bare Si(100), with buckled dimers (p(2×2)), intact adsorbed SOCl2, coverage 0.85 per nm² by r²SCAN on r²SCAN+rVV10 geometries (remark: at best metastable, as a reacted form is lower; a bond of the surface opens) -> adsorbate-induced vacuum level shift relative to the adsorbate-free surface -0.09 eV
non-crystalline SiO2 carrying 4.1 Si-CH3 terminations per nm² of surface, reacted hexafluoroacetylacetone (enol) (turned into C6H5F6O2 (with CH3 from the slab, on Si)), coverage 0.69 per nm² by r²SCAN on r²SCAN+rVV10 geometries (remark: one small patch, and a learned potential made the glass; other products may be lower) -> adsorbate-induced vacuum level shift relative to the adsorbate-free surface 0.15 eV
pristine AlN(10-10), intact adsorbed MgCp2, coverage 1.08 per nm² by r²SCAN on r²SCAN+rVV10 geometries (remark: partly dissociated, with a bond stretched by over 18%) -> adsorbate-induced vacuum level shift relative to the adsorbate-free surface -0.90 eV
OH-terminated m-HfO2(-111) (terminal OH: 2.3 nm⁻², bridging OH: 2.3 nm⁻²), reacted ClF3 (split into ClF2 (on Hf) and F (on Hf)), coverage 0.76 per nm² by r²SCAN on r²SCAN+rVV10 geometries (remark: other products may be lower) -> adsorbate-induced vacuum level shift relative to the adsorbate-free surface 0.56 eV
amorphous Al2O3 surface at a coverage of 7.2 OH per nm², intact adsorbed BH3, coverage 0.90 per nm² by r²SCAN on r²SCAN+rVV10 geometries (remark: one small patch, and a learned potential made the glass; the surface is metastable, as it has a lower form; a bond of the surface opens) -> adsorbate-induced vacuum level shift relative to the adsorbate-free surface 0.16 eV
bare (0001) face of beta-Si3N4, adsorbed atomic O, coverage 0.67 per nm² by r²SCAN on r²SCAN+rVV10 geometries (remark: the surface is metastable, as it has a lower form; a bond of the surface opens) -> adsorbate-induced vacuum level shift relative to the adsorbate-free surface -0.05 eV
pristine surface of amorphous InGaZnO4, intact adsorbed AlEt3, coverage 0.86 per nm² by r²SCAN on r²SCAN+rVV10 geometries (remark: one small patch, and a learned potential made the glass; at best metastable, as a reacted form is lower) -> adsorbate-induced vacuum level shift relative to the adsorbate-free surface -0.53 eV
hydroxylated wurtzite ZnO(0001), with 5.6 bridging OH per nm², intact adsorbed aniline, coverage 0.92 per nm² by r²SCAN on r²SCAN+rVV10 geometries (remark: the slab has an unscreened polarization field; a bond of the surface opens) -> adsorbate-induced vacuum level shift relative to the adsorbate-free surface 0.34 eV
Si0.5Ge0.5(100)-(2×1), with one H on each dimer atom, reacted MoO2Cl2 (split into Cl2HMoO (with H from the slab, on Ge) and O (on Si)), coverage 0.82 per nm² by r²SCAN on r²SCAN+rVV10 geometries (remark: one random arrangement of the alloy; other products may be lower) -> adsorbate-induced vacuum level shift relative to the adsorbate-free surface 0.22 eV